the gas-phase reaction Ta(N(CH3)2)5 → Ta(N(CH3)2)4 + N(CH3)2 was studied in rev-vdW-DF2//PBE0-D3(BJ) (remark: not checked against measurements), where its ΔH_298K of reaction equals 288.3 kJ mol⁻¹. Within r²SCAN+rVV10, the surface obtained by adsorbing 7.5 HCl per nm² on bare a-HfO₂ (simulation cell with a 1.20 nm² cross-section parallel to the surface) (remark: a rebuilt layer, which a real surface needn't reach; one patch of a glass that a learned potential made) is found to have a vacuum level shift relative to the unmodified surface, referenced to the electrostatic potential deep in the slab of -0.29 eV. Within r²SCAN+rVV10//rev-vdW-DF2, the RuSi(110) surface in the CsCl structure, terminated by Ru and Si together, with adsorbed H atoms (0.97 nm² of surface per periodic cell) (remark: not checked against measurements; the surface itself rearranges) is found to have a mean energy of formation per adsorbate from H₂(g) at 20.6 per nm² of -0.09 eV and a mean energy of formation per adsorbate from H₂(g) at 23.7 per nm² of -0.03 eV. CH₃CH₂OH* + Cl* -> CH₃CH₂O* + HCl* on Cu (111) was studied in optB88-vdW//rev-vdW-DF2 (remark: not checked against measurements), where its reaction energy relative to isolated adsorbed species, without coadsorbate interactions equals 1.01 eV. Within LAK on r²SCAN geometries, an In atom (bonded to 5 O; 3.24 Å from the defect) at an O vacancy holding two H (charge 0; as two H on metals; the missing O was bonded to 2 In, 1 Ga and 1 Zn; nearest metals Ga at 2.0 Å, In at 2.4 Å, Zn at 2.4 Å, In at 2.5 Å and In at 3.2 Å) in amorphous multicomponent oxide with In, Ga and Zn cations in a mole ratio of 4:1:1 (remark: such values missed their lab check, which had only other elements; a learned potential made the glass) is found to have a ¹¹⁵In quadrupole coupling C_Q (eQV_zz/h) of 300 MHz. Within scalar-relativistic ωB97M-V, an isolated pair of neutral Mn and La atoms (lowest electronic state found, head-on collision, by centre-of-mass energy) (remark: not checked against measurements) is found to have a distance of closest approach r_0 at E = 1000 eV of 0.619 Å and a distance of closest approach r_0 at E = 3000 eV of 0.4455 Å. Within rev-vdW-DF2, NiI₂ adsorbed on Ni-terminated δ-Ni₂Si(100) (axes b < a < c) (remark: some starts fell apart, so it may be short-lived) is found to have a shortest Ni-Si distance (adsorbate Ni, surface Si) of 2.28 Å, a d_min(Ni_ads-Ni_surf) of 2.50 Å, a shortest I-Ni distance (adsorbate I, surface Ni) of 2.64 Å, a shortest I-Si distance (adsorbate I, surface Si) of 3.10 Å and a longest Ni-I bond length in the adsorbate of 2.59 Å. An In atom (bonded to 5 O; 2.52 Å from the defect) at an O vacancy holding one H (charge +1; as H on metal; the missing O was bonded to 3 In; nearest metals In at 2.0 Å, In at 2.2 Å, In at 2.5 Å, Ga at 3.4 Å and In at 3.4 Å) in a-In-Ga-O (cation ratio In:Ga = 1:1) was studied in LAK on r²SCAN geometries (remark: such values missed their lab check, which had only other elements; a learned potential made the glass), where its ¹¹⁵In quadrupole coupling C_Q (eQV_zz/h) equals 232 MHz. the reaction CNH2* → NH2* + C* on Si-terminated CoSi2(111) was studied in optB88-vdW//rev-vdW-DF2 (remark: not checked against measurements; the surface itself rearranges), where its reaction energy relative to isolated adsorbed species, without coadsorbate interactions equals 0.33 eV. Within a mean-field microkinetic model on rev-vdW-DF2 (worse than guessing on published processes), Mo growth on Mo(111) by thermal ALD, half-cycle A: MoOCl₄, half-cycle B: CH₃OH (doses: 10 Pa for 2 s then 100 Pa for 10 s, with 5 s purges) (remark: this model missed its lab check; saturation is unsure, as dense layers rebuild the surface; etching, with solid MoCl2 favoured; that may be false, as this functional puts deposition too far uphill) is found to have a net areal density of Mo atoms added per cycle at 300 °C of -0.25 atoms/nm². adsorbed CH₂CNH on Si-terminated TaSi₂(101̄2) was studied in detailed balance with unit sticking on r²SCAN+rVV10//rev-vdW-DF2 (remark: the same calculation in rev-vdW-DF2 missed its lab check on binding energies), where its log10 of the desorption rate constant in s⁻¹ at 200 °C equals -8.5, its log10 of the desorption rate constant in s⁻¹ at 300 °C equals -3.7 and its log10 of the desorption rate constant in s⁻¹ at 400 °C equals -0.4. Within r²SCAN, a Ga atom (neighbours O at 1.82, 1.84 and 1.84 Å; nearest metal Ga at 2.90 Å; 1.74 Å from the defect) with the most spin in its sphere at an O vacancy (charge +1; the missing O was bonded to 1 In and 2 Ga; nearest metals Ga at 1.7 Å, In at 2.1 Å, Ga at 2.1 Å, Ga at 3.2 Å and In at 3.2 Å) in a-In-Ga-O (cation ratio In:Ga = 3:1) (remark: a learned potential made the glass; this form is never the stable one in HSE06) is found to have a spin-up minus spin-down s-electron count in the atomic PAW sphere of 0.075 electrons, a p contribution to the atom's net spin in its projector augmented-wave (PAW) sphere of 0.099 electrons and a d-orbital spin population in the atom's PAW sphere of 0.010 electrons.